Calculated properties

With VASP (HSE06 single points, Freysoldt), we obtain for V_O3 (threefold site) with one Sr neighbor in 4 nm of HfO₂ over 3.5 nm of SiO₂ a binding energy of 1.96 eV, a memory window of 2.97 V, a base-10 logarithm of the retention time t_ret in s of 7.24 and a log10 of the erase time in seconds of -2.09.